Calculated properties

PET-OMAD-S+D3(BJ) (machine-learned potential) run on ScSbSe3 (space group P21/m) finished: B0 = 44 GPa
DFT-r2SCAN run on trigonal BCd₂ (space group #164), lattice fixed to that of Mg₂B finished: lowest zone-center optical phonon frequency (negative if imaginary) = 33.20 cm^-1
DFT-PBEsol run on orthorhombic Cr₃Ir₂PdZr₆ (space group #65) finished: lowest zone-center optical phonon frequency (negative if imaginary) = 84.84 cm^-1
DFT (LDA) run on tetragonal Cu₂InRh (space group #123) finished: heat of formation = -0.16 eV/atom